First-principles data

Calculations on the Na1 Se6 Te2 Zr4 (001) surface (C2/m) (slab: large) with BEEF-vdW, on RPBE's structures (remark: relaxed again to a volume 9% larger than its try's) yield a N adsorption energy (BEEF-vdW) of 0.03 eV.

Calculations on the ordered SrIn0.5Al1.5 (001) surface (Cm) with BEEF-vdW, on RPBE's structures yield a N adsorption energy (BEEF-vdW) of -1.24 eV.

With BEEF-vdW, on RPBE's structures, we obtain for the Mo1 V1 (001) surface (Cmmm) (slab: large) a N adsorption energy (BEEF-vdW) of -2.30 eV, an O adsorption energy (BEEF-vdW) of -2.78 eV and an E_ads(N) − E_ads(O) (BEEF-vdW) of 0.48 eV.